[r2SCAN+U] Li7Co3Mn2O12 (C2/m, no. 12): atomic volume = 8 Å³/atom
[DFT-r2SCAN] NbNiRhCu (I-4m2, no. 119): EFG V_zz (Nb) = -1.27 ×10²¹ V/m², asymmetry parameter of the electric field gradient at Nb = 0.00, abs(C_Q) for Nb = 9.84 MHz, highest nuclear quadrupole resonance frequency of niobium = 1.64 MHz, EFG V_zz (Ni) = 0.60 ×10²¹ V/m², asymmetry parameter of the electric field gradient at Ni = 0.00
[DFT-r2SCAN] ZnGa5Al4 (I4, no. 79): Zn 3d projected DOS at the Fermi level (states/eV per Zn atom) = 0.016, Ga 4s projected DOS at the Fermi level (states/eV per Ga atom) = 0.071, Ga 4p projected DOS at the Fermi level (states/eV per Ga atom) = 0.33, Al 3p projected DOS at the Fermi level (states/eV per Al atom) = 0.30
[DFT-r2SCAN] ordered CaRuGe0.5Si0.5 (P4mm, no. 99): shortest Ru–Si bond length = 2.40 Å, shortest Ru–Ge bond length = 2.48 Å, shortest Ca–Ru bond length = 2.99 Å
[r2SCAN+rVV10] Cs4RbK3H8 (R-3m): ΔE_hull = 18 meV atom⁻¹, cohesion energy = 1.87 eV/atom, density = 2.86 g/cm3
[r2SCAN+rVV10] SrPtSb (I41md, no. 109): (ρλ)_max (worst transport axis) = 30.2 ×10⁻¹⁶ Ω m²
[DFT-r2SCAN] CrCm6Si2S14 (P3, no. 143): shortest Si–S bond length = 2.09 Å, shortest Cr–S bond length = 2.55 Å, closest curium–sulfur separation = 2.78 Å
[r2SCAN+U+rVV10] VH2Cl6 (C2, no. 5): saturation magnetic polarisation J_s = 0.055 T
[r2SCAN shifted to the HSE06 gap] K3Ca2TaO6 (C2/m, no. 12): refractive index n (λ → ∞) = 1.81, high-frequency dielectric constant = 3.28, RI at 589 nm = 1.84, long-wavelength refractive-index anisotropy = 0.037, Δn at 589 nm = 0.039, Abbe no. = 40
[DFT-r2SCAN] RbBO2 (R-3c, no. 167): avg. Bader charge (Rb) = 0.87 e, avg. Bader charge (B) = 2.40 e, avg. Bader charge (O) = -1.64 e
[r2SCAN+U] CaCo2(PO4)2 (P-1, no. 2): net spin moment = 0.0 μB per atom
[DFT-r2SCAN] UCo5 (R-3m, no. 166): density of electronic states at ε_F = 0.85 per eV per atom
[DFT-r2SCAN] Cs2NaCdF6 (Fm-3m): L* value = 58, redness (a*) = -20, b* = 70, C* = 73
[DFT-r2SCAN] Rh5Pd2Pt5 (C2/m, no. 12): modulus of the Rh atomic spin moment with SO coupling = 0.74 μ_B, modulus of the Pd atomic spin moment with SO coupling = 0.35 μ_B, net μ_spin (SOC) = 5.62 μB per formula unit
[DFT-r2SCAN] SrGa (Cmcm, no. 63): average Bader volume per Sr atom = 23.6 Å³, average Bader volume per Ga atom = 38.9 Å³
[DFT-r2SCAN] Ca3LaZn8 (P3m1, no. 156): unscreened Drude plasma energy = 3.67 eV, lowest principal unscreened plasma frequency = 2.67 eV, lowest plasmon excitation energy = 11.46 eV, −ε′/ε″ (633 nm) = 0.68, solar absorptance of an opaque sample = 32 %, luminous transmittance T_lum for a 10 nm thin film = 23 %